With DFT-r2SCAN, we obtain for a (11-22)-oriented surface of YbHg₂ [P6/mmm, no. 191] a vacuum work function of 3.46 eV.

When Ni2Si (Pnma) is measured, the work function is 4.94 eV. Calculations on a (10-13)-oriented surface of θ-Ni₂Si (spin polarization neglected) with DFT-r2SCAN yield a vacuum work function of 4.79 eV.

Calculations on a (130)-oriented surface of La₄SiO₂ [Cmcm, no. 63] with DFT-r2SCAN yield a vacuum work function of 2.67 eV.

With DFT-r2SCAN, we obtain for a (101)-oriented surface of Sc₄GeTe₃ [C2/m, no. 12] a vacuum work function of 3.47 eV.

Calculations on a (001)-oriented surface of Ni₃Sb [Pmmn, no. 59] (spin polarization neglected) with DFT-r2SCAN yield a vacuum work function of 4.67 eV.

Calculations on a (11-26)-oriented surface of Hf₆O [R-3, no. 148] with DFT-r2SCAN yield a vacuum work function of 3.45 eV.

Calculations on a (110)-oriented surface of L21 Ni₂TiIn (spin polarization neglected) with DFT-r2SCAN yield a vacuum work function of 4.40 eV.

With DFT-r2SCAN, we obtain for the (001) surface of Ca2Sc2Sn2O [I4/mmm] a vacuum work function of 2.93 eV.

Calculations on a (101)-oriented surface of HfTaAs [Pnma, no. 62] with DFT-r2SCAN yield a vacuum work function of 3.73 eV.

Calculations on a (20-21)-oriented surface of TbGa₃ [P6₃/mmc, no. 194] with DFT-r2SCAN yield a vacuum work function of 4.06 eV.

With DFT-r2SCAN, we obtain for a (100)-oriented surface of Tc₅Si₃ [I4/mcm, no. 140] a vacuum work function of 4.50 eV.

With DFT-r2SCAN, we obtain for a (10-12)-oriented surface of YSc₂S₃ [P-3m1, no. 164] a vacuum work function of 2.60 eV.

With DFT-r2SCAN, we obtain for a (120)-oriented surface of Zr₆ON₂ [Pnnm, no. 58] a vacuum work function of 3.75 eV.

Calculations on the (110) surface of BaRh2Ga3 [Cmcm] with DFT-r2SCAN yield a vacuum work function of 2.89 eV.

With DFT-PBEsol, we obtain for a (101)-oriented surface of YCu₂Si₂ [I4/mmm, no. 139] a vacuum work function of 3.25 eV.

With DFT-r2SCAN, we obtain for a (02-21)-oriented surface of Ag₆MoCl₁₂ [R-3, no. 148] a vacuum work function of 6.54 eV.

Calculations on a (20-1)-oriented surface of Mg₃NiSi₃ [C2/m, no. 12] (spin polarization neglected) with DFT-r2SCAN yield a vacuum work function of 3.34 eV.

With DFT-r2SCAN, we obtain for a (110)-oriented surface of Sc₂MgSi₂ [P4/mbm, no. 127] a vacuum work function of 3.48 eV.

Calculations on a (11-23)-oriented surface of Ti₃N₂ [R-3c, no. 167] with DFT-r2SCAN yield a vacuum work function of 3.92 eV.

With DFT-r2SCAN, we obtain for a (210)-oriented surface of NiRhB [Pnma, no. 62] (spin polarization neglected) a vacuum work function of 5.14 eV.

With DFT-r2SCAN, we obtain for a (21-32)-oriented surface of ScFe₃Si₂ [P6/mmm, no. 191] a vacuum work function of 4.22 eV.

With DFT-r2SCAN, we obtain for the (100) surface of Ti6CrCo5 [Cmmm] a vacuum work function of 4.31 eV.

With DFT-r2SCAN, we obtain for the (211) surface of VRh4Pt4 [I4/mmm] a vacuum work function of 4.79 eV.

With DFT-r2SCAN, we obtain for a (110)-oriented surface of Zr₃Zn₂O [P4₁32, no. 213] a vacuum work function of 3.60 eV.